DFT results

When Sn5SSe3Te (R3m) is calculated with SevenNet-l3i5 (machine-learned potential), the heat of formation is -0.40 eV/atom. We ran TM on ZrCuAuZn intermetallic (F-43m) (remark: doubtful: it includes the strain energy of another functional's geometry) and found that its heat of formation is -0.32 eV/atom. We ran vdW-DF-cx on niobium tetrafluoride (I4/mmm) (+2% uniaxial strain along [100]) and found that its mean atomic volume is 13.8 Å³ per atom. We ran hybrid DFT (HSE06) on the yttrium copper manganese germanide YCuMnGe2 (I-4m2) (-1.5% uniaxial strain along [110]) and found that its lowest optical-branch frequency at the BZ center (negative for an imaginary mode) is 93.11 1/cm.